Calculated properties

TaSb₂ (C2/m); r2SCAN; heat of formation: -0.18 eV per atom
Mg2In2Te5 (P-3m1); rev-vdW-DF2; heat of formation: -0.53 eV per atom